First-principles data

We ran DFT-HSE06 on the (100) surface of PtPd5 (C2/m) (6.7 Å film) and found that its calculated bandgap is 0.00 eV.
When the (10-10) facet of HfTiSi (hafnium titanium silicide) (P-62m) (6.0 Å thick layer) is calculated with DFT-HSE06, the calculated bandgap is 0.00 eV.
We ran DFT-HSE06 on the (10-11) facet of LaCu2P2 (lanthanum copper phosphide) (P-3m1) (12.1 Å thick layer) and found that its calculated bandgap is 0.00 eV.
When the (1 0 0) facet of SrPdP (strontium palladium phosphide) (I4_1md) (10.5 Å thick layer) is calculated with DFT-r2SCAN, the calculated bandgap is 0.00 eV.
We ran DFT-HSE06 on Al2PAs (I-42d) and found that its calculated bandgap is 2.15 eV.
We ran DFT-PBEsol on the (11-20) facet of SrCoGe2 (strontium cobalt germanide) (R-3m) (6.0 Å thick layer) and found that its calculated bandgap is 0.00 eV.
When the (1 0 0) facet of CsNaTe (cesium sodium telluride) (P4/nmm) (7.9 Å thick layer) is calculated with DFT-PBEsol, the calculated bandgap is 1.62 eV.
We ran DFT-HSE06 on a Pt(3 1 1) slab (3.5 Å thick layer) and found that its calculated bandgap is 0.00 eV. As measured, bulk Pt (Fm-3m) has a band gap of 0 eV (a metal, no gap).
When KRhTe2 (potassium rhodium telluride) (R3m) is calculated with DFT-HSE06, the calculated bandgap is 0.95 eV.
We ran PBEsol+DMFT on Rh2NiSe6 (P-1) and found that its calculated bandgap is 0.00 eV.
We ran HISS on K3NbO2S2 (Fmm2) and found that its calculated bandgap is 4.66 eV.
When TiN (titanium nitride) (P-62m) is calculated with HSE12, the calculated bandgap is 0.00 eV. Measurements on TiN (phase not stated) find a band gap of 0 eV (metallic, no gap).
When a (100)-oriented film of Ni-Ag-Sn compound Ni2AgSn (~9 Å slab cut parallel to {0001} of the hexagonal parent structure, with Bi occupying the outermost Sn sites) is calculated with HSE12, the calculated bandgap is 0.00 eV.
When the (1 1 0) facet of Hf-Zr-Bi compound HfZrBi (I4mm) (10.6 Å thick layer) is calculated with HISS, the calculated bandgap is 0.00 eV.
When Tl2TeCl4I2 (I4/m) is calculated with GLLB-SC, the calculated bandgap is 3.21 eV.
When the (11-20) facet of Zn-Sn-Bi compound ZnSn2Bi (R3m) (8.7 Å thick layer) is calculated with sX-LDA, the calculated bandgap is 0.00 eV.
When the (10-10) facet of Rh-Co compound Rh2Co (P-3m1) (9.1 Å thick layer) is calculated with mBEEF, the calculated bandgap is 0.00 eV.
When a sheet of Au2BrI (P42cm) (2 layers) is calculated with HISS, the calculated bandgap is 2.48 eV.
We ran DFT-HSE06 on the (11-20) facet of Ir-Pt compound Ir3Pt (R-3m) (6.8 Å thick layer) and found that its calculated bandgap is 0.00 eV.
When the (101) surface of RhCu5 (P4/mmm) (10.0 Å film) is calculated with DFT-HSE06, the calculated bandgap is 0.00 eV.
We ran HISS on Co2NiB (cobalt nickel boride) (I-4) and found that its calculated bandgap is 0.00 eV.
When the (11-20) facet of La-Pt-Pd compound La2PtPd (R-3m) (4.2 Å thick layer) is calculated with DFT-r2SCAN, the calculated bandgap is 0.00 eV.
When the (11-20) surface of NaZrS2 (R-3m) (7.2 Å film) is calculated with DFT (LDA), the calculated bandgap is 0.00 eV.
When Ag2FeCuAs2O8 (P-4) is calculated with DFT-PBEsol, the calculated bandgap is 0.00 eV.